1. ordered In₂S₁.₅Se₁.₅ (#6), ultrathin sheet, 1 layer: rVV10 (remark: doubtful: the gap is so narrow that the bands may be inverted) hole conductivity effective mass (directional harmonic mean) 0.424 m_e